{"formula": "UOTe", "sg": "P4/nmm", "xc": "rVV10+U", "remark": "doubtful", "N(E) within ~0.4 eV of EF [states/eV per atom]": 0.127, "spin polarization near the Fermi level [%]": 34.96}
{"formula": "CaLa2Zn3", "sg": "No. 123", "xc": "DFT (r2SCAN)", "N(E) within ~0.4 eV of EF [states/eV per atom]": 0.767, "Voigt–Reuss–Hill shear modulus [GPa]": 24.73, "modulus of elasticity (Hill average) [GPa]": 62.23, "elastic stiffness c11 [GPa]": 64.94, "elastic stiffness c12 [GPa]": 35.26, "elastic stiffness c13 [GPa]": 29.36}
{"formula": "CdI2-type HfTe2", "case": "zirconium substitutional on hafnium (Zr_Hf), 1 of 9 replaced", "xc": "DFT (LDA)", "N(E) within ~0.4 eV of EF [states/eV per atom]": 0.283}
{"formula": "B2Mo3", "sg": "No. 127", "xc": "TASK", "N(E) within ~0.4 eV of EF [states/eV per atom]": 0.463}